{"formula": "tetragonal GaLaN2", "sg": "I-42d", "xc": "r2SCAN+rVV10", "heat of formation [eV/atom]": -1.03}
{"formula": "hexagonal NiSnV", "sg": "P6_3/mmc", "xc": "r²SCAN", "heat of formation [eV/atom]": -0.19}
{"formula": "trigonal Ni3Si4Zn2", "sg": "P-3m1", "xc": "r²SCAN", "heat of formation [eV/atom]": -0.30}
{"formula": "monoclinic S3Sb2", "sg": "C2/m", "xc": "r²SCAN", "heat of formation [eV/atom]": -0.23, "expt.": "S3Sb2 (amorphous): formation enthalpy -147.3 kJ/mol, or -0.3053 eV/atom (298 K, orange)"}